{"formula": "Hf8Sn", "sg": "I4/mmm", "case": "(100) surface, 14.2 Å film", "xc": "OFR2", "density of states N(E) averaged over approximately E_F ± 0.2 eV [states/eV per atom]": 1.102}
{"formula": "Y6RuSb2", "sg": "P-62m", "case": "(10-10) surface, 21.1 Å film", "xc": "r²SCAN+SOC", "density of states N(E) averaged over approximately E_F ± 0.2 eV [states/eV per atom]": 0.901}
{"formula": "W3Mo2 (010)", "sg": "#69", "case": "8.9-Å-thick slab", "xc": "LDA", "remark": "doubtful", "density of states N(E) averaged over approximately E_F ± 0.2 eV [states/eV per atom]": 0.861}
{"formula": "Ni7Cu2 (11-20)", "sg": "#162", "case": "4.3-Å-thick slab", "xc": "LDA", "density of states N(E) averaged over approximately E_F ± 0.2 eV [states/eV per atom]": 1.817, "near-E_F spin polarization [%]": -73.40, "largest local spin magnetic moment μ_spin [Bohr magnetons]": 0.668}
{"formula": "Y4ScAu5", "sg": "P4/mmm", "case": "(110) surface, 7.4 Å film", "xc": "r2SCAN", "density of states N(E) averaged over approximately E_F ± 0.2 eV [states/eV per atom]": 0.824}
{"formula": "Pt2NiCu9 (0001)", "sg": "#164", "case": "6.3-Å-thick slab", "xc": "r2SCAN", "density of states N(E) averaged over approximately E_F ± 0.2 eV [states/eV per atom]": 0.479}
{"formula": "BaCuGa2", "sg": "#63", "xc": "PBEsol", "density of states N(E) averaged over approximately E_F ± 0.2 eV [states/eV per atom]": 0.487}
{"formula": "WPtAu", "sg": "#129", "xc": "HSE06", "density of states N(E) averaged over approximately E_F ± 0.2 eV [states/eV per atom]": 0.354}